When Ca2LaInSe4 (P2/m) is calculated with DFT (PBEsol), the Hill shear modulus is 23.33 GPa, the E_VRH is 59.94 GPa, the VRH Poisson's ratio is 0.285, the longitudinal sound speed in the polycrystalline material is 3.969 km s⁻¹, the polycrystalline transverse sound velocity is 2.177 km s⁻¹ and the Debye temperature derived from elastic moduli is 239.7 K.